r²SCAN+rVV10 run on Sc2GeTe4 in C2/m finished: average Sc Bader charge = 1.68 e, average Ge Bader charge = 0.53 e, average Te Bader charge = -0.97 e